Computed values

bare α-Al2O3(0001), C atom (bonded to 3 H and B; C-B 1.61 Å) of intact adsorbed BMe3, coverage 0.73 per nm² | r2SCAN+rVV10 | shortest C–H bond length 1.09 Å | C-H bond length (max) 1.12 Å | z coordinate relative to the highest non-hydrogen atom of the slab without adsorbate 2.3 Å
amorphous HfO2 with 6.7 OH groups/nm², C atom (in C12H33HfN4; bonded to 2 H, N and C; C-N 1.45 Å, C-C 1.52 Å; one of 3 alike) of reacted Hf(NEtMe)4 (turned into C12H33HfN4 (with H from the slab, on O)), at a coverage of 0.42/nm² | r2SCAN+rVV10 (remark: one small patch, and a learned potential made the glass; other products may be lower) | shortest C–H bond length 1.10 Å | C-H bond length (max) 1.11 Å | z coordinate relative to the highest non-hydrogen atom of the slab without adsorbate 2.4 Å